First-principles data

Within r²SCAN ΔSCF on r²SCAN+rVV10 geometries, an O atom (in C4H10AlO4; bonded to 2 O) of the adsorbed product of the step O-AlMe(OiPr)* + O3 → O-AlMe(OCMe2-OOOH)* (earlier: AlMe2(OiPr) monomer binds at O-H and loses Me as CH4) on α-cristobalite SiO2(101) with 4.9 Q³ silanols/nm² (coverage 0.61 × 10¹⁴ cm⁻²) (remark: its lab check passed, but had no case like this; the product may have lower forms) is found to have an initial-state O 1s chemical shift referenced to the substrate signal of 2.64 eV. An O atom (bonded to 2 Si at 1.61 to 1.62 Å with an angle of 122°; 3.3 Å from the defect's centre; 0.5 Å into the amorphous SiO2 from the interface) at a Si dangling bond (backed by three Si, a centre of the Pb family) (charge 0; spin moment 1 μB; 2.2 Å into the Si from the interface) in a stack of SiO2 on (110) silicon (model 2) was studied in PBEsol ΔSCF on HSE06 geometries (remark: atoms' shifts narrowly missed their lab check; one small model of the interface), where its O 1s chemical shift due to initial-state effects, relative to the same atom in the defect-free system equals -0.02 eV and its final-state component of the O 1s CLS vs. the same atom in the defect-free cell equals -0.03 eV. Within r²SCAN ΔSCF on r²SCAN+rVV10 geometries, an O atom (bonded to N, and to Hf of the surface) of intact adsorbed N2O on HfO2(-111) (monoclinic, hydroxylated, 2.3 terminal OH nm⁻² + 2.3 bridging OH nm⁻²) (coverage 0.76 × 10¹⁴ cm⁻²) (remark: its lab check passed, but had no case like this) is found to have an initial-state O 1s chemical shift referenced to the substrate signal of 3.79 eV.